Simulation summary

When Sc$_{4}$Zn$_{3}$CdSn$_{4}$ (Imm2) is calculated with rev-vdW-DF2 (remark: doubtful: it includes the strain energy of another functional's geometry), the ScZnSn–ScCdSn mixing energy (P63/mmc endmembers as reference) is 7.580 meV/atom.
We ran BLYP on TlYTe2 (R3m) and found that its lowest optical phonon frequency at Γ (imaginary shown as negative) is 33.06 cm-1.
When MgZrIrMn (F$\bar{4}$3m) is calculated with GGA-PBEsol, the magnetic moment is 0.79 Bohr magnetons per atom.
We ran AM05 on SrMgAlNbO$_{6}$ (F$\bar{4}$3m) and found that its volume per atom is 11.3 Å^3/atom.